Q: What does PET-MAD-S 1.6 (machine-learned potential) give for NaSnBr3 (P1) (remark: doubtful: it includes the strain energy of another functional's geometry)?
A: The relative energy E_rel (reference: Cmc21 ordering) is -1.662 meV per atom.

Q: What does PBEsol give for BaCaHgP2 (P1) (P1 order with 64% unlike pairs)?
A: The relative energy E_rel (reference: Cmc21 ordering) is 72.73 meV per atom.